DFT results

Calculations on a surface F atom (bonded to Al, and to Al of the adsorbate; 0.1 Å below the adsorbate-free surface's top heavy atom) beside intact adsorbed AlMe2Cl on AlN(0001), with three F for every four top Al atoms (coverage 1.00 per nm²) with PBEsol ΔSCF on r2SCAN+rVV10 geometries (remark: its lab check passed, but had no case like this; the slab has an unscreened polarization field; the slab's own field lowers the top's lines by roughly 0.55 eV against the substrate's; at best metastable, as a reacted form is lower; a bond of the surface opens) yield a core-level F 1s binding energy (from the vacuum level of the adsorbate-free surface, calibrated to one measured line) of 693.42 eV. Calculations on an F atom (bonded to Zr of the surface) of reacted SiMe3F (split into C3H9Si (on O) and F (on Zr)) on ZrO<sub>2</sub>(-111) (monoclinic, clean surface) (adsorbed at a surface density of 0.75 × 10¹⁴ per cm²) with PBEsol ΔSCF on r2SCAN+rVV10 geometries (remark: its lab check passed, but had no case like this; other products may be lower) yield a core-level F 1s binding energy (from the vacuum level of the adsorbate-free surface, calibrated to one measured line) of 689.02 eV. With r2SCAN ΔSCF on r2SCAN+rVV10 geometries, we obtain for an F atom (bonded to C; F-C 1.37 Å) of intact adsorbed hexafluorobutadiene on bare MgO (100) substrate (adsorbed at a surface density of 0.71 × 10¹⁴ per cm²) (remark: its lab check passed, but had no case like this; at best metastable, as a reacted form is lower) a core-level F 1s binding energy (from the vacuum level of the adsorbate-free surface, calibrated to one measured line) of 690.93 eV. With HSE06 ΔSCF on r2SCAN+rVV10 geometries, we obtain for an F atom (bonded to Ta; F-Ta 1.85 Å) of intact adsorbed TaF5 on Si(100)-(2×1) with one OH and one H coadsorbed on each dimer in a non-alternating arrangement along the row (adsorbed at a surface density of 0.85 × 10¹⁴ per cm²) (remark: its lab check passed, but had no case like this; the surface is metastable, as it has a lower form; less sure, as electrons probably drifted into a level that the hole pulls down) a core-level F 1s binding energy (from the vacuum level of the adsorbate-free surface, calibrated to one measured line) of 690.87 eV. Calculations on an F atom (bonded to B) of intact adsorbed BF3 on clean, distorted cubic TaN(100) surface (adsorbed at a surface density of 0.65 × 10¹⁴ per cm²) with PBEsol ΔSCF on r2SCAN+rVV10 geometries (remark: its lab check passed, but had no case like this; the thin slab distorts; the surface is metastable, as it has a lower form; the slab is probably too thin, so it may be 0.4 eV off) yield a core-level F 1s binding energy (from the Fermi level, calibrated to one measured line) of 687.05 eV. Calculations on an F atom (bonded to C) of intact adsorbed CH2F2 on (2×2)-O/Ru(0001) (0.25 ML, hcp hollow) (adsorbed at a surface density of 0.99 × 10¹⁴ per cm²) with r2SCAN ΔSCF on r2SCAN+rVV10 geometries (remark: its lab check passed, but had no case like this) yield a core-level F 1s binding energy (from the Fermi level, calibrated to one measured line) of 687.57 eV. Calculations on an F atom (bonded to Ga of the surface) of reacted ClF3 (split into Cl (on As and In), F (on Ga), F (on In) and F (on Ga and In)) on bare In0.5Ga0.5As(110) (coverage 0.69 per nm²) with PBEsol ΔSCF on r2SCAN+rVV10 geometries (remark: its lab check passed, but had no case like this; the alloy is an ordered stand-in; other products may be lower) yield a core-level F 1s binding energy (from the vacuum level of the adsorbate-free surface, calibrated to one measured line) of 688.37 eV. With PBEsol ΔSCF on r2SCAN+rVV10 geometries, we obtain for an F atom (bonded to 3 La of the surface) of reacted SF6 (split into F4S (on La) and 2 × F (on La)) on pristine hexagonal La<sub>2</sub>O<sub>3</sub>(0001) (adsorbed at a surface density of 0.83 × 10¹⁴ per cm²) (remark: its lab check passed, but had no case like this; other products may be lower; a little less sure, as it converged slowly) a core-level F 1s binding energy (from the vacuum level of the adsorbate-free surface, calibrated to one measured line) of 688.20 eV. Calculations on a surface F atom (bonded to Hf; accepting an H bond from O; 1.6 Å below the adsorbate-free surface's top heavy atom) beside intact adsorbed iPrOH on amorphous HfO<sub>2</sub> with 6.7 F atoms/nm² (adsorbed at a surface density of 0.84 × 10¹⁴ per cm²) with PBEsol ΔSCF on r2SCAN+rVV10 geometries (remark: its lab check passed, but had no case like this; one small patch, and a learned potential made the glass; the surface is metastable, as it has a lower form; a bond of the surface opens) yield a core-level F 1s binding energy (from the vacuum level of the adsorbate-free surface, calibrated to one measured line) of 690.79 eV. Calculations on an F atom (in C5HF6O2; bonded to C; one of 6 alike) of reacted hexafluoroacetylacetone (enol) (split into C5HF6O2 (on Zn) and H (on O)) on hydroxylated wurtzite ZnO(10-10) slab with surface densities of 3.0 terminal OH, 3.0 bridging OH and 3.0 H<sub>2</sub>O per nm² (adsorbed at a surface density of 0.75 × 10¹⁴ per cm²) with PBEsol ΔSCF on r2SCAN+rVV10 geometries (remark: its lab check passed, but had no case like this; other products may be lower) yield a core-level F 1s binding energy (from the vacuum level of the adsorbate-free surface, calibrated to one measured line) of 692.98 eV. With HSE06 ΔSCF, we obtain for an added F atom (bonded to 1 Al at 1.76 Å and 1 In at 2.28 Å with an angle of 134°; 0.4 Å into the amorphous Al2O3 from the interface) at an O vacancy with added H and F (charge +2; 0.1 Å into the amorphous Al2O3 from the interface) in a stack of a-Al<sub>2</sub>O<sub>3</sub>/a-InGaZnO<sub>4</sub> stack (remark: atoms' shifts narrowly missed their lab check; one small model of the interface; includes a wider rearrangement of the stack) a core-level F 1s binding energy (on a scale that puts the mean O 1s line of the amorphous Al2O3 at 531 eV, calibrated to one measured line of each element) of 686.76 eV. With PBEsol ΔSCF on HSE06 geometries, we obtain for an added F atom (bonded to 1 Si at 1.66 Å; 0.6 Å into the Si from the interface) at a regular Si-Si bond with added F (charge +1; 0.9 Å into the Si from the interface) in a stack of Si<sub>4</sub>O<sub>5</sub>N<sub>2</sub>/Si(001) (remark: atoms' shifts narrowly missed their lab check; one small model of the interface) a core-level F 1s binding energy (from the valence band maximum of Si, calibrated to one measured line) of 686.58 eV.